At the r2SCAN+rVV10 on rev-vdW-DF2 geometries level, an ordered monolayer of the silanetriol C6H8O3Si (O-H* + R-Si(OH)3 → O-Si(OH)2R* + H2O, R = phenyl) on α-Al2O3(0001) (hydroxylated, 15.3 μ-OH/nm²) (5.11 molecules per nm², 2 per cell) (remark: this kind of calculation missed its lab check; such changes were mostly too negative; the silanes aren't cross-linked) shows a coating-induced vacuum level shift without band bending of 1.22 eV.

At the RPBE//r2SCAN+rVV10 level, the removal of one surface atom as Cu(g) on copper (110) surface, bare before adsorption, with 2.8 × 10¹⁴ F atoms/cm² adsorbed (0.72 nm² cell) (remark: not checked against measurements; an upper bound) shows an E_rem, lowest value among the sites found, any ligands sourced from the surface of 3.43 eV.